{"formula": "CrAu₅", "sg": "No. 65", "xc": "r²SCAN", "mean atoms-in-molecules (AIM) charge on Cr [e]": 1.03, "mean atoms-in-molecules (AIM) charge on Au [e]": -0.21}
{"formula": "MgPtAg₂", "sg": "No. 123", "xc": "r²SCAN", "number of electrons in occupied 5d states per Pt atom": 9.4, "barycentre of the filled part of the Pt 5d band referenced to the Fermi energy [eV]": -2.85, "number of electrons in occupied 4d states per Ag atom": 9.8, "barycentre of the filled part of the Ag 4d band referenced to the Fermi energy [eV]": -5.15}
{"formula": "ZrTi2", "sg": "Cmcm", "xc": "r²SCAN", "L*": 81, "CIE 1976 a* coordinate": -1, "b* value": 0.00, "chroma C*": 1}
{"formula": "Sr₅Cu₄", "sg": "No. 193", "xc": "r²SCAN", "imaginary dielectric function ε2 (interband only) at 3 eV": 5.6, "imaginary dielectric function ε2 (interband only) at 5 eV": 2.2}